Q: What does r2SCAN+rVV10 on r2SCAN geometries give for the recoil ejection of Mo from the surface of Cl-doped ML MoS2, 2.9 nm⁻² of Cl on S sites (outward normal recoil of Mo (4 Mo-S, 2 Mo-Cl surface bonds, depth 1.90 Å below the top atom), cell area 1.40 nm², 0 K) (remark: not checked against measurements)?
A: The frozen-geometry removal energy E_rem of neutral Mo is 9.27 eV.